- ordered W$_{0.25}$Mo$_{0.75}$ in P4/nmm: hybrid DFT (HSE06) theoretical energy gap 0.00 eV
- Ga$_3$Al$_2$BP$_6$ in P3m1: GFN1-xTB (tight binding) VRH shear modulus G 39.10 GPa, VRH-averaged elastic modulus E 100.5 GPa, elastic stiffness constant C$_{11}$ 130.5 GPa, elastic stiffness constant C$_{12}$ 56.67 GPa, elastic stiffness constant C$_{13}$ 41.79 GPa, elastic stiffness constant C$_{33}$ 160.5 GPa
- Ti3Pd in I4/mmm: TPSS V/N 16.0 Å^3/atom
- Al$_3$P$_2$Sb in I-4m2, uniaxial strain ∥ [001]: +2%: PET-MAD-S 1.6+D3(BJ) (machine-learned potential) V/N 23.0 Å^3/atom
- InB$_3$Sb$_4$ in Cm: DFT (PBEsol) formation energy from the elements 0.46 eV/atom
- Ti$_3$Te in Pm-3n: DFT (LDA) V/N 16.4 Å^3/atom
- KRbH$_2$F$_4$ in I422, external pressure of 2 GPa: PBE0 V/N 14.0 Å^3/atom
- Ca3SnF2 in Cmcm, -0.8% biaxial strain in the (001) plane: DFT (PBEsol) V/N 22.1 Å^3/atom
- ZrSiC$_2$ in P6$_3$mc, -2.25% biaxial strain in (0001), no Poisson relaxation: DFT (r2SCAN) strain energy 16.81 meV per atom, mean biaxial stress (tension positive) -9.345 GPa
- silver selenogallate in Pmn2$_1$: GAM theoretical energy gap 0.00 eV [measured: AgGaSe2 (chalcopyrite, I-42d): band gap 1.8 eV (298 K, direct)]
- MgPb2Sn2Se5 in R3m: PET-OMat-S (machine-learned potential) frequency of the lowest Γ-point optical mode (negative values denote imaginary frequencies) 29.13 cm-1
- K$_2$MgCdAs$_2$ in P-4m2: r2SCANh theoretical minimum direct band gap 1.498 eV